First-principles data

Ge4AsP3Se4 (P1) by DFT-LDA (remark: doubtful: it includes the strain energy of another functional's geometry) → ΔH_mix relative to GeAsSe (C2/m) and GePSe (C2/m) 3.162 meV atom⁻¹